Calculated properties

| Compound | Space group | Method | Result |
|---|---|---|---|
| BaNiSn3 | I4mm | r2SCAN | average volume per atom 25.6 Å3/atom |
| Ga4AlN5 | Imm2 | PBEsol | average volume per atom 11.2 Å3/atom |
| LaBiO2I2 | P4mm | DD-r2SCANH | calculated lowest direct bandgap 3.175 eV |
| Rb2GeF2Cl4 | I4/mmm | PBEsol | heat of formation -1.89 eV atom⁻¹ |
| SrPtP | P-6m2 | HSE06 | average volume per atom 21.9 Å3/atom |
| NbW4VC6 | P-6m2 | PET-OMat-S (machine-learned potential) | lowest optical-branch frequency at the BZ center (negative for an imaginary mode) 63.38 cm-1 |
| PbScO2F | P21/m | SevenNet-0 (machine-learned potential) | lowest optical-branch frequency at the BZ center (negative for an imaginary mode) 57.89 cm-1 |
| In3Al2AsSb4 | R3m | PET-OMAD-S (machine-learned potential) | lowest optical-branch frequency at the BZ center (negative for an imaginary mode) 28.13 cm-1 |